Compound	Space group	Functional	Splitting between the lowest and next conduction bands at the conduction band minimum [eV]	Minimum VB1–VB2 splitting over states near the VBM [eV]	Minimum eigenvalue of the hole effective-mass tensor [m_e]	m_h* along the heaviest direction [m_e]	Energy separation between the VBM and the opposite-spin valence band edge [eV]	Energy separation to the next band at the valence band maximum [eV]
ZnBe₂S₃ (zinc beryllium sulfide)	P3₁	r2SCAN meta-GGA	0.06	0.00	0.90	1.64	0.00	0.00